- amorphous In-Ga-Zn oxide (In:Ga:Zn = 5:1:3), In atom (neighbours O at 2.11, 2.12, 2.12, 2.14 and 2.15 Å; nearest metal Ga at 3.04 Å; 4.42 Å from the defect) at an O vacancy (charge +1; the missing O was bonded to 3 In and 1 Zn; nearest metals Zn at 1.9 Å, In at 2.1 Å, In at 2.2 Å, In at 2.8 Å and Zn at 3.0 Å): LAK on r²SCAN geometries (remark: a learned potential made the glass; it may ionize in a larger cell; this form is never the stable one in HSE06) net s spin on the atom (in its PAW sphere) 0.006 electrons, net p spin on the atom (in its PAW sphere) 0.004 electrons, net d spin on the atom (in its PAW sphere) 0.001 electrons
- OH-terminated amorphous SiO2 (4.1 OH nm⁻²), Cl atom (in Cl2HOSi; bonded to Si; one of 2 alike) of the adsorbed product of the step O-SiCl3* + H2O → O-SiCl2(OH)* + HCl (earlier: SiCl4 binds at O-H and loses Cl as HCl), coverage 0.69 per nm²: PBEsol ΔSCF on r²SCAN+rVV10 geometries (remark: not checked against measurements; one small patch, and a learned potential made the glass; the surface is metastable, as it has a lower form; the product may have lower forms) core-level Cl 2p3/2 binding-energy shift (relative to Cl bonded to Si in gaseous SiCl4) -0.82 eV
- amorphous Si2N2O network, reaction Si-N + H2O → Si-OH + H-N of one molecule with one Si-N bond, at one 1.75 Å bond picked as typical, with the attacked Si bonded to 4 N, and the leaving N to 3 Si at angles of 109° and 121° to the bond: r²SCAN on r²SCAN+rVV10 geometries (remark: not checked against measurements; a learned potential made the glass) energy of the molecule beside the bond before it reacts (relative to the free gas and the empty glass) -0.10 eV
- zircon-type hafnium orthosilicate, V(Si), net spin 2 μB at charge -2 and 1 μB at charge -3: DD-r²SCAN (remark: one charge is never the lowest (negative U); the spin is unsure; such values missed their lab check) relaxation energy (charge -2, from the geometry of charge -3) 1.69 eV, Huang Rhys factor (charge -2, from the geometry of charge -3) 60, effective phonon energy (charge -2, along the -2/-3 configuration coordinate) 24 meV, relaxation energy (charge -3, from the geometry of charge -2) 1.71 eV, Huang Rhys factor (charge -3, from the geometry of charge -2) 61, effective phonon energy (charge -3, along the -2/-3 configuration coordinate) 24 meV
- fcc Ir Σ5 (210)[001] symmetric tilt grain boundary with Ti segregant, substituting for Ir, 1.21 solute atoms per nm²: LAK + Landauer transport (remark: the same calculation in r2SCAN missed its lab check on pure metals' clean boundaries; may not be converged) specific resistance added to the clean boundary's 0.088 fΩ m², specific resistance 0.573 fΩ m², mean electron reflection probability 53.6 %, Landauer conductance per area 0.9364 ×10¹⁵ S/m²
- amorphous oxide with a metal composition of In:Ga:Zn = 1:3:6, metal with a share of the trapped electrons at interstitial H (charge -1; with two electrons trapped on metals): HSE06 ΔSCF on r²SCAN geometries (remark: not checked against measurements; a learned potential made the glass; without the cell's charged background, about 0.2 eV higher per unit of positive charge; some sites may ionize in a larger cell; some sites include a lasting rearrangement of the glass; most sites are probably less stable than at charge +1) core-level In 3d binding-energy shift (relative to its element's mean in the defect-free film, mean over 11 sites where that is In) -0.59 eV, core-level In 3d binding-energy shift (relative to its element's mean in the defect-free film, lowest of 11 sites where that is In) -1.18 eV, core-level In 3d binding-energy shift (relative to its element's mean in the defect-free film, highest of 11 sites where that is In) -0.06 eV, core-level Zn 2p binding-energy shift (relative to its element's mean in the defect-free film, mean over 10 sites where that is Zn) -0.17 eV, core-level Zn 2p binding-energy shift (relative to its element's mean in the defect-free film, lowest of 10 sites where that is Zn) -1.30 eV, core-level Zn 2p binding-energy shift (relative to its element's mean in the defect-free film, highest of 10 sites where that is Zn) 0.41 eV
- β-silicon nitride (space group P6_3/m), Ge(Si)–V(N) complex, on the N site with 3 Si neighbours at a mean 1.73 Å, net spin 0 μB at charge +1 and 1 μB at charge 0, in a metastable form at charge +1: HSE06 (remark: such energies were too low in their lab check) vertical emission energy if radiative (electron capture at charge +1) 2.15 eV, vertical photoionization energy (electron release from charge 0) 4.17 eV, vertical emission energy if radiative (hole capture at charge 0) 1.59 eV, vertical photoionization energy (hole release from charge +1) 3.61 eV
- single N-for-Si substitution 0.3 Å under the mixed Ni–Si termination of NiSi(111), axes b < a < c, N relaxes off the site: rev-vdW-DF2 (remark: this method missed its lab check on pure metals) substitution energy (N taken from gaseous NH3 minus 3/2 H2, Si returned to solid Si) 1.79 eV, segregation energy (from the like site 4.9 Å deep, negative if this site is favored) -2.05 eV
- cleavage of the Nb–O bond by H2O2 (O–O bond retained) in water for the NbO(OH)2-ONbO(OH)2 cluster model of Nb2O5, 3 further explicit waters, etchant at 1 mol/L, a path on which the metal first binds the new group: ωB97M-V/SMD//B3LYP-D4 (remark: this method missed its lab check; includes the metal's uptake of water; the metal may hold too few waters; forms with a further bridge, which can be much lower, were left out) electronic energy of the third intermediate relative to the separated reactants (with the bond whole and a new group other than water on the metal) -93.2 kJ/mol, electronic energy of the product complex relative to the separated reactants -94.8 kJ/mol
- clean (10-10) surface of AlN, O atom (in ClMoO2; bonded to Mo, and to Al of the surface) of reacted MoO2Cl2 (split into ClMoO2 (on Al and N) and Cl (on Al)), coverage 1.08 per nm²: PBEsol ΔSCF on r²SCAN+rVV10 geometries (remark: not checked against measurements; other products may be lower) core-level O 1s binding-energy shift (relative to O bonded to Mo in gaseous MoO2Cl2) -3.12 eV
- amorphous SiO2 between Mo(110) electrodes with 1.8 more O per nm², model's 2 Si atoms bonded to three O and one Mo in the amorphous SiO2 in a stack: PBEsol on r²SCAN geometries (remark: atoms' shifts narrowly missed their lab check; one small model of the interface; the stack has a lower, rebuilt form; the shift's zero is unsure by a few tenths of an eV; the frozen core made Si's shifts 12% too large in test molecules) mean initial-state Si 2p binding-energy shift (relative to the mean line 3 to 5.5 Å from the metal in the amorphous SiO2) -0.29 eV, lowest initial-state Si 2p binding-energy shift (relative to the mean line 3 to 5.5 Å from the metal in the amorphous SiO2) -0.50 eV, highest initial-state Si 2p binding-energy shift (relative to the mean line 3 to 5.5 Å from the metal in the amorphous SiO2) -0.08 eV
- InGaZnO4 (space group P2/m), N on O's site next to a vacancy of Zn, Ga and Zn ordered in rows, charge -2, spin 1/2, on the O site with 2 Ga and 2 Zn at a mean 2.03 Å, about Cs symmetry, nucleus: O with 2 Ga at 1.81 to 1.97 Å and 1 Zn at 1.91 Å, 2.84 Å from the atom with the most spin, mean of 2 alike: r²SCAN on HSE06 geometries quadrupole coupling eQVzz/h of ¹⁷O 4.16 MHz, net spin on the atom (in its Voronoi cell) 0.022 electrons
- initially clean monoclinic HfO2(-111) with 5.3 HF per nm² adsorbed, 1.31 nm² cell: HSE06//r²SCAN+rVV10 (remark: a rebuilt layer, which a real surface needn't reach) highest occupied level of the slab (relative to vacuum) -7.57 eV, lowest unoccupied level of the slab (relative to vacuum) -1.98 eV
- tetragonal PbTiO3 (space group P4mm), N on O's site, on the 2c site with 2 Ti neighbours at a mean 1.97 Å: G₀W₀@r²SCAN + r²SCAN relaxation energies (remark: the host's gap is unsure; not converged with the cell's size; not checked against measurements) transition level above valence band (+3/+2) 0.50 eV
- B2 RuGa (space group Pm-3m): r²SCAN with spin–orbit coupling (remark: not checked against measurements) squared Drude plasma energy 56.3 eV²
- Ru(CH3)Cl3* → RuCl3* + CH3* on Ru(0001): rev-vdW-DF2 (remark: further bonds break past the saddle) Ru-C distance in the transition state (breaking bond) 2.79 Å, magnitude of the transition state's imaginary frequency (rigid slab) 123 cm-1, net Bader charge on the adsorbate in the transition state -1.14 e, zero-point correction to the forward barrier -0.07 eV
- amorphous Al2O3 surface with an OH density of 7.2 nm⁻², reaction O-H* + Mo(PhEt)2 → O-Mo(PhEt)(PhEt·H)* (Mo(PhEt)2 = bis(ethylbenzene)molybdenum) at a full inhibitor layer of bis(dimethylamino)dimethylsilane (bound by SiMe2(NMe2)2 + H* → SiC4H12N* + C2H7N; 1.8 per nm²), 1.11 nm² cell: r²SCAN+rVV10 (remark: a spectator ligand has slipped on or left its metal; an unconfirmed saddle; one patch of a glass that a learned potential made; the slab has a lower form) Bader charge of the reacting O atom at the transition state -1.44 e, Bader charge of the reacting H atom at the transition state 0.25 e, Bader charge of the reacting Mo atom at the transition state 1.36 e, Bader charge of the reacting C atom at the transition state -0.21 e
- gas-phase reaction Ru(CO)5 → Ru(CO)4 + CO: a collision-limit estimate on r²SCAN-D4//PBE0-D3(BJ) with Lindemann falloff (remark: not checked against measurements) log10 of an upper bound on the rate constant in s⁻¹ (300 °C, in 100 Pa of N2) 4.2
- saddle point for the gas-phase NbI5 + N2H4 → Nb(NH2NH)I4 + HI protonolysis reaction, singlet path, step 1 of 2: ωB97X-D3(BJ) Nb-I distance (bond that the reaction breaks) 3.90 Å, Nb-I Mayer bond order (bond that the reaction breaks) 0.19, H-N distance (bond that the reaction breaks) 1.05 Å, H-N Mayer bond order (bond that the reaction breaks) 0.81, Nb-N distance (bond that the reaction forms) 2.18 Å, Nb-N Mayer bond order (bond that the reaction forms) 1.20
- molybdenum disilicide (MoSi2) (space group I4/mmm), free-standing 1.81 nm thick (110) film, 8 atomic layers, with 5.6 N atoms/nm² adsorbed in an ordered layer on the top face: r2SCAN density of states at the Fermi level (per atom of the conductor) 0.269 states/(eV atom)
- aqueous [GaI(H2O)5]²⁺, octahedral, singlet: ωB97M-V/SMD//B3LYP-D4 with no outer waters Wiberg bond order from Ga to I 0.90, lowest Wiberg bond order from Ga to water 0.36, highest Wiberg bond order from Ga to water 0.38
- cubic Laves phase Al2Y, r2SCAN structure: r2SCAN ballistic conductance per area (across the (001) plane) 0.421 ×10¹⁵ S/m², ballistic conductance per area (across the (110) plane) 0.429 ×10¹⁵ S/m², ballistic conductance per area (across the (111) plane) 0.424 ×10¹⁵ S/m²
- gas-phase dissociation BMe(NH3)⁺ → B(NH3) + CH3⁺: ωB97M-V//ωB97X-D3(BJ) (remark: not checked against measurements) dissociation energy at 0 K 7.66 eV
- clean Si(001)-2×1, reaction SiH3CH3(g) → SiH2CH3* + H* (dissociative adsorption; SiH2CH3 goes to the P atom and H to the Si atom) at the two atoms of one dimer (bare Si and bare P), 2.36 nm² cell: RPBE//r²SCAN+rVV10 (remark: r2SCAN+rVV10 missed its lab check on barriers) activation barrier (from the adsorbed state) 0.35 eV, transition-state energy (relative to the separated reactants) 0.52 eV, reverse barrier 1.48 eV, overall barrier (largest rise from any state to a later one) 0.52 eV
- amorphous oxide with a metal composition of In:Ga:Zn = 1:1:4, metal atom (of those within 4 Å) whose 1s level changes most at an O vacancy (charge +2): LAK ΔSCF on r²SCAN geometries (remark: not checked against measurements; a learned potential made the glass; without the cell's charged background, about 0.2 eV higher per unit of positive charge; some sites include a lasting rearrangement of the glass) core-level Zn 2p binding-energy shift (relative to its element's mean in the defect-free film, mean over the 7 sites where it's bonded to 3 O) 0.87 eV, core-level Zn 2p binding-energy shift (relative to its element's mean in the defect-free film, mean over the 4 sites where it's bonded to 4 O) 0.41 eV
- bare TiN(100) slab, (2,4-dimethylpentadienyl)(ethylcyclopentadienyl)ruthenium adsorbed on a full inhibitor layer of butanethiol (bound by BuSH → C4H9S* + ½ H2; 5.6 per nm²), 1.78 nm² cell: r²SCAN+rVV10 (remark: the reference layer relaxed to a lower form) shortest distance from the molecule's H to an inhibitor's H 2.27 Å, height of the precursor's Ru above the undisturbed layer's top heavy atom 3.6 Å, net Bader charge of the adsorbed molecule 0.01 e
- gas-phase reaction Hf(NMe2)(OMe)3 → HfH(OMe)3 + MeN=CH2: transition-state theory on ωB97M(2)//PBE0-D3(BJ) (remark: not checked against measurements; the saddle lies below the separated products) log10 of the high-pressure rate constant in s⁻¹ (200 °C) -7.6, log10 of the high-pressure rate constant in s⁻¹ (300 °C) -4.1, log10 of the high-pressure rate constant in s⁻¹ (400 °C) -1.6
- diamond cubic silicon, B(Si)–Zn(Si) complex, in its lowest form at each charge: r2SCAN relaxation volume (charge -1, Fermi level at the valence band top) -9.1 Å³, relaxation volume (charge -1, Fermi level at the conduction band bottom) -6.2 Å³, slope of the formation energy with tensile biaxial strain in the (001) plane (charge -1, Fermi level at the valence band top) 69 meV/%, slope of the formation energy with tensile strain under uniaxial stress along [110] (charge -1, Fermi level at the valence band top, minimum over orientations) 12 meV/%, slope of the formation energy with tensile strain under uniaxial stress along [110] (charge -1, Fermi level at the valence band top, maximum over orientations) 53 meV/%
- hydrogen-passivated silicon (001) 2×1 surface with one buried Ge atom just under the reaction site, reaction Si2H6(g) + H* → SiH3* + SiH4(g) (exchange with a surface group; the molecule's Si atom gives one of its own H atoms to the leaving group, and takes the surface's) at a surface Si atom, 2.36 nm² cell: transition-state theory on ωB97M-V//r²SCAN+rVV10 (remark: not checked against measurements) log10 of the rate of crossing the barrier in s⁻¹ (from the gas at 1 Torr, per free site, 400 °C) -8.6, log10 of the rate of crossing the barrier in s⁻¹ (from the gas at 1 Torr, per free site, 600 °C) -6.0, log10 of the rate of crossing the barrier in s⁻¹ (from the gas at 1 Torr, per free site, 800 °C) -4.4, log10 of the rate of crossing the barrier in s⁻¹ (from the gas at 1 Torr, per free site, 1000 °C) -3.2, log10 of the rate constant of crossing the barrier in s⁻¹ (from the adsorbed state, 400 °C) -1.4, log10 of the rate constant of crossing the barrier in s⁻¹ (from the adsorbed state, 600 °C) 1.8
- gas-phase reaction CF3Cl → CF3 + Cl: ωB97M(2)//PBE0-D3(BJ) bond dissociation enthalpy at 298 K 362.8 kJ/mol
- tantalum metal (Ta) (space group Im-3m), Rh on Ta's site at the top of the slip by 1/2[1-11] on (110): r2SCAN Bader charge of Rh (on the site nearest the fault plane) -1.50 e, distance from Rh to its nearest atom (on the site nearest the fault plane) 2.72 Å, Bader charge of Rh (far from the fault) -1.48 e, distance from Rh to its nearest atom (far from the fault) 2.827 Å, relaxation volume (far from the fault) -5.4 Å³
- gaseous TeO3, name: tellurium trioxide: CCSD(T)//ωB97X-D3(BJ) (remark: not checked against measurements; a large triples correction) adiabatic ionization energy 12.10 eV